Calculated properties

compound  space group  case  functional  remark  result
a-In–Ga–Zn–O with cation ratio In:Ga:Zn = 10:1:1  -  In atom (bonded to 5 O at 2.08 to 2.17 Å), undefected host, quenched structure no. 4  HSE06 on r2SCAN geometries  such values missed their lab check, which had only other elements; a learned potential made the glass  ¹¹⁵In C_Q 196 MHz
amorphous Al₂O₃ film surface carrying 7.2 fluorine atoms per nm²  -  reaction Al(OCH3)2* + F* + Si(CH3)3(OCH3)(g) → Al(OCH3)3* + SiF(CH3)3(g) at a top Al atom (originally bonded to 2 O and 2 F), periodic surface cell, 1.11 nm² in area  RPBE//r2SCAN+rVV10  not checked against measurements; a state may be metastable; one patch of a glass that a learned potential made; the surface is metastable, as it has a lower form  reaction energy of the ligand uptake step 0.54 eV
SiI adsorbed on Si-terminated NiSi2(111)  -  -  rev-vdW-DF2  this method missed its lab check  formation energy w.r.t. SiH₄(g) + HI(g) + H₂(g) -1.11 eV
amorphous In2O3  -  O atom (neighbours In at 2.13 Å (which has 5 O), In at 2.15 Å (6 O), In at 2.23 Å (6 O), In at 2.35 Å (6 O)), defect-free, quenched sample 1, 1 eV broadening, energy scale calibrated to ZnO's measured peak  r2SCAN with half a core hole  such values missed their lab check; a learned potential made the glass  oxygen K-edge photoabsorption onset (defined by σ reaching 0.25 Mb) 531.38 eV; center of gravity of the O K-edge absorption from 528 to 548 eV 538.17 eV; photon energy of the 1st of 2 absorption maxima at the oxygen K edge 533.7 eV; photon energy of O K-edge absorption peak 2 of 2 536.5 eV
gaseous SiF2ClI  -  name: chlorodifluoroiodosilane  B2GP-PLYP-D3(BJ)//ωB97X-D3(BJ)  not checked against measurements  AEA 0.94 eV; vertical photodetachment energy of the anion 2.70 eV
amorphous InGaZnO4 of low density (4.75 g/cm³)  -  O atom (bonded to 1 In and 2 Ga; 3.91 Å from the defect) at interstitial H (charge -1; as a hydroxyl; nearest metals Zn at 2.5 Å, In at 2.6 Å, Zn at 2.6 Å, In at 3.0 Å and Zn at 3.0 Å)  r2SCAN meta-GGA  not checked against measurements; a learned potential made the glass; it may ionize in a larger cell; metals trap two of the electrons, and in HSE06 such forms are almost never as stable as charge +1; without the cell's charged background, about 0.2 eV higher per unit of positive charge; with the core hole its sign may differ  initial-state contribution to the O 1s binding energy shift from the average over O atoms in the defect-free film -0.15 eV; initial-state oxygen 1s core-electron binding energy minus that of the same atom without the defect -0.29 eV
the reaction TiCl* + H* → Ti* + HCl* on Si-terminated C54-TiSi2(111)  -  -  harmonic transition-state theory on optB88-vdW//rev-vdW-DF2  the same calculation in rev-vdW-DF2 missed its lab check on barriers  log10 of the forward rate coefficient in s⁻¹ per surface site at 200 °C, for unit coverages of the reactants -11.1; log10 of the forward rate coefficient in s⁻¹ per surface site at 300 °C, for unit coverages of the reactants -6.9; log10 of the forward rate coefficient in s⁻¹ per surface site at 400 °C, for unit coverages of the reactants -4.0; log10 k_b (s⁻¹ per site, unit coverages) at 300 °C 11.5
CH₃NH adsorbed on the Mo/N-terminated (001) surface of β-Mo₂N  -  -  optB88-vdW//rev-vdW-DF2  the same calculation in rev-vdW-DF2 missed its lab check  formation energy w.r.t. CH₄(g) + NH₃(g) + H₂(g) -0.23 eV
Cr(CO)6 adsorbed on α-cristobalite SiO2(101) with 2.4 OSiMe3 and 2.4 OH per nm²  -  coverage 0.61 per nm², intact  r2SCAN+rVV10  one of several forms of this termination  surface distortion energy 0.02 eV; deformation energy of the adsorbate 0.01 eV; interaction energy between the deformed adsorbate and the deformed surface -0.50 eV; nonlocal dispersion component of E_ads -0.36 eV
elemental tantalum  No. 229  Ta-site Nb at the energy barrier top for 1/2[1-11] shear on (110)  r2SCAN meta-GGA  -  QTAIM charge of Nb in the site adjacent to the fault plane 0.13 e; distance between niobium and its closest atom, for Nb on the site nearest the fault plane 2.855 Å; net atomic charge of Nb from Bader analysis, far from the fault 0.15 e; d_NN(Nb) far from the fault 2.851 Å; ΔV_rel at a site remote from the fault plane 0.0 Å3
gas-phase reaction ZnMe(SH) → ZnMe + SH  -  -  PBE0-D3(BJ)  not checked against measurements  bond dissociation enthalpy at 298 K 355.8 kJ/mol; reaction entropy at 298 K and 1 bar 124 J/(mol K)
H interstitial in amorphous In-Ga-Zn-O (In:Ga:Zn = 2:1:2)  -  charge state q = -1, hydroxyl with r(O–Zn) = 2.04, 2.08 Å, r(O–In) = 2.26 Å and r(H···O) = 1.64 Å to the next O  r2SCAN meta-GGA  a learned potential made the glass; this method's wavenumbers just missed their lab check  O-H stretching vibration wavenumber without anharmonic correction 3204 1/cm; bond length d(O-H) 0.989 Å; QTAIM charge of H 0.62 e